formula & method & nearest-neighbor C distance at the saddle point of the minimum-barrier hop [angstrom] & vertical distance above the clean surface's outermost atom at the saddle of the minimum-barrier hop [angstrom] & Bader partial charge at the lowest-barrier hop's transition state [e] & absolute value of the Hirshfeld-projected spin moment on the adatom, easiest-hop TS [μ_B] \\
\hline
Ni adatom on bare TaC(100) & r²SCAN+rVV10 & 2.03 & 1.47 & 0.00 & 0.00 \\